{"compound": "monoclinic ordered Ge0.5Sn0.5Se0.125S0.375Te0.5", "space_group": "No. 6", "method": "r2SCAN meta-GGA", "remark": "doubtful: it includes the strain energy of another functional's geometry", "energy of mixing from GeSnSTe and GeSnSeTe in the R3m structure [meV/atom]": 1.050}